## ZnEt2 adsorbed on hydroxylated β-Ga2O3(010), with 5.8 terminal OH and 5.8 bridging OH per nm², coverage 0.73 per nm², intact
r²SCAN+rVV10 results
deformation energy of the surface: 0.08 eV
deformation energy of the adsorbate: 0.12 eV
interaction energy of the deformed adsorbate and surface: -1.21 eV
nonlocal dispersion term of the adsorption energy: -0.47 eV

## trigonal Pd2Al3 (space group #164), 0.2 at.% excess Pd
PBEsol + transition-state theory with r²SCAN vibrations results
remark: the same calculation in r2SCAN missed its lab check on diffusion in compounds; a lower path may exist
Arrhenius activation energy at 300 °C of the net-transport (not tracer) diffusivity of Pd (in the basal plane): 2.10 eV
log10 of the net-transport (not tracer) diffusivity of Pd in cm²/s at 100 °C (in the basal plane): -31.0
log10 of the net-transport (not tracer) diffusivity of Pd in cm²/s at 300 °C (in the basal plane): -21.1
log10 of the net-transport (not tracer) diffusivity of Pd in cm²/s at 400 °C (in the basal plane): -18.3

## SiOCH, modeled as methylated amorphous SiO2 with 2.8 Si-CH3 and 1.4 OH per nm², butanethiol adsorbed, 1.45 nm² cell
ωB97M-V//r²SCAN+rVV10 results
remark: not checked against measurements; one patch of a glass that a learned potential made; the slab may have a lower form
molecular adsorption energy (negative if bound): -0.77 eV

## V (space group Im-3m), O trapped at a vacancy, O next to 5 V
PBEsol on rescaled r²SCAN geometries results
remark: not checked against measurements; run without spin, though r2SCAN would give the crystal moments
binding energy of interstitial O to the vacancy (positive if they attract, without zero-point energy): 0.47 eV
binding energy of interstitial O to the vacancy (positive if they attract, with zero-point energy from r2SCAN): 0.47 eV

## gaseous InMe2(tBu), name: (tert-butyl)dimethylindium
PBE0-D3(BJ)//ωB97X-D3(BJ) results
remark: not checked against measurements
vertical ionization energy: 7.79 eV
adiabatic ionization energy: 6.85 eV
adiabatic electron affinity: 0.42 eV
anion vertical detachment energy: 1.11 eV

## tetragonal (P42/nmc) Hf0.25Zr0.75O2 with uncompensated vacancies on 4.69% of the O sites, stress-free, one quasi-random Zr24Hf8O61 cell
r²SCAN+rVV10 results
remark: this method missed its lab check
energy relative to the polar Pca21 phase: 27.4 meV per formula unit

## boron interstitial embedded in the layer of an unsupported 2H-MoTe2 monolayer
DFT-HSE06 results
remark: such values missed their lab check
transition level above valence band (+1/0): 0.62 eV
transition level below conduction band (+1/0): 0.95 eV
transition level relative to the vacuum level (+1/0): -4.60 eV
transition level above valence band (0/-1): 1.06 eV
transition level below conduction band (0/-1): 0.51 eV
transition level relative to the vacuum level (0/-1): -4.16 eV

## InGaZnO4 (amorphous, quench rate = 270 K/ps), O atom (bonded to 2 Ga and 1 Zn; 3.44 Å from the defect) at an O vacancy holding two H (charge +2; as one H on metal and a hydroxyl; the missing O was bonded to 2 In, 1 Ga and 1 Zn; nearest metals Ga at 1.7 Å, Zn at 2.2 Å, In at 2.3 Å, In at 2.3 Å and In at 3.7 Å)
LAK on r²SCAN geometries results
remark: such values missed their lab check; a learned potential made the glass
quadrupole coupling C_Q of ¹⁷O: 5.03 MHz

## amorphous In-Ga-Zn-O (In:Ga:Zn = 4:2:3), O atom (bonded to 2 In and 2 Ga; 3.34 Å from the defect) at interstitial H (charge +1; as a hydroxyl; nearest metals Zn at 2.3 Å, Zn at 2.4 Å, In at 2.7 Å, In at 2.8 Å and Ga at 2.9 Å)
LAK on r²SCAN geometries results
remark: such values missed their lab check; a learned potential made the glass; the structure isn't a minimum in HSE06; includes a lasting rearrangement of the glass
quadrupole coupling C_Q of ¹⁷O: -1.94 MHz

## gas-phase dissociation SeH(iPr) → Se(iPr) + H
ωB97M-V//ωB97X-D3(BJ) results
remark: not checked against measurements
bond dissociation energy at 0 K: 3.18 eV

## gaseous BF2I, name: difluoroiodoborane
r²SCAN-D4//ωB97X-D3(BJ) results
adiabatic ionization energy: 10.13 eV

## Ca–Pb pair (neutral atoms, isolated), lowest electronic state found, spin-unrestricted
scalar-relativistic r²SCAN results
expectation value of S² (0.3 Å apart): 2.01
expectation value of S² (0.35 Å apart): 2.01
expectation value of S² (0.4 Å apart): 2.01
expectation value of S² (0.45 Å apart): 2.01
expectation value of S² (0.5 Å apart): 2.02
expectation value of S² (0.6 Å apart): 2.01

## Cu2O(100) model of the Cu native oxide, with 5.6 bridging OH sites per nm², tetrakis(dimethylamido)hafnium adsorbed on a full inhibitor layer of bis(dimethylamino)dimethylsilane (bound by SiMe2(NMe2)2 + H* → SiC4H12N* + C2H7N; 1.4 per nm²), 1.43 nm² cell
transition-state theory on HSE06-D3(BJ)//r²SCAN+rVV10 results
remark: not checked against measurements; with estimated vibrations
Arrhenius activation energy of molecular desorption (250 °C): 0.89 eV
log10 of the rate constant of molecular desorption in s⁻¹ (150 °C): 8.4
log10 of the rate constant of molecular desorption in s⁻¹ (250 °C): 10.5
log10 of the rate constant of molecular desorption in s⁻¹ (350 °C): 11.9

## Si(111)-H surface (one H on each top Si atom) at an adsorbed HCl coverage of 2.6 per nm², removal of one surface atom as SiCl2(g), 1.15 nm² cell
r²SCAN+rVV10 results
remark: not checked against measurements; a rebuilt layer, which a real surface needn't reach; an upper bound
removal energy (at the easiest site found, with any ligands taken from the surface): 2.05 eV

## clean TiN(100), tetrakis(dimethylamido)hafnium adsorbed on a full inhibitor layer of pyridine (bound by pyridine → C5H4N* + ½ H2; 4.5 per nm²), 1.78 nm² cell, gas at 10 Pa
transition-state theory on optB88-vdW//r²SCAN+rVV10 results
remark: not checked against measurements; with estimated vibrations
log10 of the equilibrium fractional coverage by the intact molecule, ignoring reactions (250 °C): -7.9

## 4H-SiC(11-20)/SiO2 interface structure, Si atom (bonded to 4 C at 1.70 to 1.89 Å; bonded to the added C; 5.0 Å into the 4H-SiC from the interface) at interstitial C (charge -2; 6.5 Å into the 4H-SiC from the interface) in a stack
HSE06 ΔSCF results
remark: atoms' shifts narrowly missed their lab check; one small model of the interface; the frozen core made Si's shifts 12% too large in test molecules
core-level Si 2p binding-energy shift (relative to the same atom without the defect): -2.11 eV

## monoclinic ordered In0.125Al0.875N (space group #8), Mo_i defect, an ordered alloy
DFT-HSE06 results
remark: a lower state may be missing; less sure for a partly filled d or f shell; the host's gap may be too narrow; this method missed its lab check
transition level above valence band (+1/0): 3.98 eV
transition level below conduction band (+1/0): 0.57 eV

## zinc-blende InP (space group F-43m), interstitial Ru
r²SCAN+rVV10 results
distance from the Ru atom to its nearest neighbour, P (charge 0): 2.36 Å

## Mo((CH3)3CN)2(N(CH3)2)2 adsorbed on Mo(110) precovered with 14.3 Si per nm², 1.75 nm² cell
rev-vdW-DF2 results
remark: an adsorbed state may be short-lived
net Bader charge on the adsorbate: -0.46 e
work function change on adsorption: -1.41 eV
highest harmonic wavenumber of the adsorbate: 3063 cm-1

## In2O3(111) (bixbyite, Ia-3, fluorinated surface, 3.4 F/nm²), ligand transfer F* + Si(CH3)3(NMe2) → NMe2* + SiF(CH3)3, which hands NMe2 to a top In atom (originally bonded to 3 O and 3 F), 1.78 nm² cell
HSE06-D3(BJ)//r²SCAN+rVV10 results
remark: r2SCAN+rVV10 missed its lab check on barriers; a higher saddle may lie on the way; includes a rearrangement after desorption; the barrier may be largely the molecule's release from another site
overall barrier (largest rise from any state to a later one, desorption included): 1.76 eV

## the gas-phase dissociative electron attachment e⁻ + SnMe(OH) → Sn(OH)⁻ + CH3
PBE0-D3(BJ)//ωB97X-D3(BJ) results
remark: not checked against measurements
thermochemical threshold energy at 0 K: 1.51 eV

## gas-phase reaction SiMe3Cl + H2O → SiMe3(OH) + HCl
CCSD(T)//PBE0-D3(BJ) results
remark: not checked against measurements; the barrier from the reactants' complex may be much higher
activation enthalpy at 298 K (one step, from separated reactants): 108.2 kJ/mol

## rutile TiO2 supercell (8 formula units) containing 2 interstitial H plus 2 In substituting for Ti, lowest arrangement found, stress-free, space group Ima2
r²SCAN+rVV10 results
remark: not checked against measurements
effective coordination number of In: 6
largest displacement of In from its ideal site: 0.01 Å
largest displacement of O from its ideal site: 0.16 Å
mean bond length of H: 0.972 Å
shortest bond of H: 0.972 Å
effective coordination number of H: 1

## WC-type molybdenum monophosphide, r2SCAN structure
PBEsol + Boltzmann transport with a constant relaxation time results
remark: the same calculation in r2SCAN missed its lab check on Hall coefficients for a constant mean free path; the mean Hall coefficient's sign depends on the scattering that is assumed
ordinary weak-field Hall coefficient at 295 K (negative if electron-like) (field along a): 0.947 ×10⁻¹⁰ m³/C
ordinary weak-field Hall coefficient at 295 K (negative if electron-like) (field along c): -3.08 ×10⁻¹⁰ m³/C
ordinary weak-field Hall coefficient at 295 K (negative if electron-like) (averaged over directions): -0.395 ×10⁻¹⁰ m³/C

## a-TiO2 (4.1 OH/nm²), reaction O-H* + HfCl4 → O-HfCl3* + HCl at a full inhibitor layer of bis(dimethylamino)dimethylsilane (bound by SiMe2(NMe2)2 + H* → SiC4H12N* + C2H7N; 2.0 per nm²), 1.46 nm² cell
optB88-vdW//r²SCAN+rVV10 results
remark: not checked against measurements; from a constrained structure, not a true saddle; one patch of a glass that a learned potential made; the products lie above the transition state
transition-state energy (relative to the separated reactants): -0.68 eV
shift of the transition-state energy by the inhibitor (inhibited less uninhibited surface, each at its best site): 0.70 eV

## amorphous In-Zn-O with In:Zn = 5:1, In atom (bonded to 4 O; 3.02 Å from the defect) at an O vacancy (charge +2; the missing O was bonded to 3 In and 1 Zn; nearest metals Zn at 2.5 Å, In at 2.6 Å, In at 2.7 Å, In at 2.7 Å and In at 3.0 Å)
HSE06 on r²SCAN geometries results
remark: such values missed their lab check, which had only other elements; a learned potential made the glass
quadrupole coupling C_Q of ¹¹⁵In: 308 MHz

## AbA-BcB-CaC-AbA stacked 4-layer WSe2, sites lettered from the bottom, anions in capitals, doped by two symmetric gates, carriers at 300 K, atoms held fixed
r²SCAN+rVV10 results
remark: not checked against measurements
share of the carriers on layer 1 from the bottom with 3×10¹³ holes per cm²: 0.15
share of the carriers on layer 2 from the bottom with 3×10¹³ holes per cm²: 0.27
share of the carriers on layer 3 from the bottom with 3×10¹³ holes per cm²: 0.32
share of the carriers on layer 4 from the bottom with 3×10¹³ holes per cm²: 0.26
share of the carriers on layer 1 from the bottom with 1×10¹³ holes per cm²: 0.07
share of the carriers on layer 2 from the bottom with 1×10¹³ holes per cm²: 0.29

## Mg–Nb pair (neutral atoms, isolated), lowest electronic state found, head-on collision, by centre-of-mass energy
scalar-relativistic ωB97M-V results
remark: not checked against measurements
distance of closest approach (at 1000 eV): 0.4997 Å
distance of closest approach (at 3000 eV): 0.3275 Å

## thermally activated (plasma-free) ALD of MoSi2 on tetragonal MoSi2(112) with Si termination, half-cycles in the order MoF5, SiH3CH3, doses: 10 Pa for 2 s then 100 Pa for 10 s, with 5 s purges
a mean-field microkinetic model on optB88-vdW//rev-vdW-DF2 (worse than guessing on published processes) results
remark: this model missed its lab check; growth from the precursor alone may be false; saturation is unsure, as dense layers rebuild the surface; a dose's limit may be the assumed depth at some temperatures; near this end, growth that counts as self-limited may still rise with the dose
lowest temperature of the ALD window (scanned from 50 to 400 °C): 325 °C
highest temperature of the ALD window (scanned from 50 to 400 °C): 325 °C

## 180° domain wall on the (11-20) plane in wurtzite Al0.833Mg0.083Zr0.083N, the armchair inversion boundary, one random arrangement of 240 sites
r²SCAN+rVV10 results
remark: not checked against measurements
wall energy: 262 mJ/m²
mean barrier for the wall to move one step, held flat: 230 mJ/m²

## Mg in place of one Pd atom 1.9 Å below the Pd(100) surface
rev-vdW-DF2 results
height of Mg above the clean surface's top atoms: -1.89 Å
displacement of Mg from the lattice site: 0.04 Å
distance from Mg to the nearest Pd: 2.73 Å
Bader charge of Mg: 1.54 e
largest displacement of a host atom: 0.02 Å

## H interstitial in amorphous In-Zn-O (In:Zn = 1:2), 156-atom sample no. 2
DD-PBE0 results
remark: a learned potential made the glass; the activation energy is too high, to judge by measurements; corrected for the glass's own relaxation
long-range migration barrier from the deepest site (charge +1): 1.50 eV